Simulation summary

Within r2SCAN+rVV10, K2Np2PuSe6 [C2/m] is found to have a site-resolved magnetic moment (Np) of 3.53 Bohr magnetons and a site-resolved magnetic moment (Pu) of 4.63 Bohr magnetons.